SevenNet-l3i5 (machine-learned potential) gives WCo4Cu in F-43m (remark: without LO-TO splitting) a highest phonon wavenumber at q = 0 (without LO–TO splitting) of 513 1/cm.

DFT (PBEsol) predicts that UFe2In in Fm-3m (remark: doubtful; without LO-TO splitting) has a highest phonon wavenumber at q = 0 (without LO–TO splitting) of 186 1/cm.

HISS gives Sn4PbSiN2 in P2/m (remark: without LO-TO splitting) a highest phonon wavenumber at q = 0 (without LO–TO splitting) of 476 1/cm.

r2SCAN+D3(BJ) predicts that C10H4F3NO2S in P21/c (remark: without LO-TO splitting) has a highest phonon wavenumber at q = 0 (without LO–TO splitting) of 3266 1/cm.

optB86b-vdW gives ordered Mg0.5Cd0.5Cl in P63/mmc (remark: without LO-TO splitting) a highest phonon wavenumber at q = 0 (without LO–TO splitting) of 407 1/cm.

SevenNet-l3i5 (machine-learned potential) predicts that Ti6CSe2 in C2/m (remark: without LO-TO splitting) has a highest phonon wavenumber at q = 0 (without LO–TO splitting) of 588 1/cm.

PET-OMat-S (machine-learned potential) gives Nb6Mo5Al in Immm (remark: without LO-TO splitting) a highest phonon wavenumber at q = 0 (without LO–TO splitting) of 309 1/cm.

DFT (PBEsol) predicts that Sc3O in P63/mcm (remark: without LO-TO splitting) has a highest phonon wavenumber at q = 0 (without LO–TO splitting) of 552 1/cm.

rVV10 gives Ge3H10Cl2N2O4 in P-1 (remark: without LO-TO splitting) a highest phonon wavenumber at q = 0 (without LO–TO splitting) of 3363 1/cm.

PET-OMat-S (machine-learned potential) gives GaPdMn2N in P4/mmm (remark: not the ground state; without LO-TO splitting) a highest phonon wavenumber at q = 0 (without LO–TO splitting) of 646 1/cm.

DFT (PBEsol) predicts that Ag2ZnGeTe4 in I-42m (remark: without LO-TO splitting) has a highest phonon wavenumber at q = 0 (without LO–TO splitting) of 226 1/cm.

DFT (PBEsol) gives LiHg2TlTe4 in I-42m (remark: without LO-TO splitting) a highest phonon wavenumber at q = 0 (without LO–TO splitting) of 331 1/cm.